{"compound": "Sn3Si4C3", "space_group": "Cm, monoclinic", "system": "neutral tin monovacancy (V_Sn) (site 1 of 3), 30 atoms per supercell", "method": "DFT-LDA", "remark": "doubtful: a label or description may not fit the structure that was computed", "density of states N(E) averaged over approximately EF ± 0.4 eV [states/eV per atom]": 0.169}
{"compound": "GaNbZr(100)", "space_group": "P4/nmm, tetragonal", "system": "9.6 Å thin film", "method": "r2SCAN meta-GGA", "workfunction [eV]": 3.72}
{"compound": "Au3Sb2", "space_group": "Pbam, orthorhombic", "method": "DFT-LDA", "remark": "doubtful: it includes the strain energy of another functional's geometry", "formation enthalpy [eV/atom]": 0.07}
{"compound": "Ba2RuO2Se2", "space_group": "C2/m", "system": "(010) surface, 4.0 Å film", "method": "HSE06 hybrid DFT", "net spin moment [μ_B/atom]": 0.29}
{"compound": "CoY2LaSr", "space_group": "P2/m, monoclinic", "system": "zirconium atom occupying a lanthanum lattice site (Zr_La), substituted fraction x = 1/6", "method": "vdW-DF2", "remark": "doubtful: it includes the strain energy of another functional's geometry", "energy of substitution [eV]": 0.72}
{"compound": "IrMoTi3(001)", "space_group": "Cmcm, orthorhombic", "system": "4.4 Å thin film", "method": "r2SCAN meta-GGA", "surface formation energy [J m-2]": 2.28}
{"compound": "MoPt2-type Pt2W(010)", "system": "3.9 Å thin film", "method": "HSE06 hybrid DFT", "remark": "doubtful: it includes the strain energy of another functional's geometry", "surface formation energy [J m-2]": 2.87}
{"compound": "PdRb2O2", "space_group": "Cmc21, orthorhombic", "method": "SevenNet-0 (machine-learned potential)", "formation enthalpy [eV/atom]": -0.94}